| Formula | Case | Method | Remark | Average absolute value of C_Q(²H) across 6 sites [MHz] | Smallest ²H NMR quadrupolar coupling magnitude C_Q in a set of 6 sites [MHz] | Maximum magnitude of the ²H quadrupolar coupling constant C_Q over 6 sites [MHz] | ²H C_Q magnitude std. dev. (1σ, 6 sites) [MHz] |
|---|---|---|---|---|---|---|---|
| amorphous oxide with a metal composition of In:Ga:Zn = 3:2:1 | H on metal at an O vacancy holding one H (charge +1) | HSE06 on r2SCAN geometries | such values missed their lab check, which had only other elements; a learned potential made the glass; some sites include a lasting rearrangement of the glass | 0.049 | 0.032 | 0.071 | 0.017 |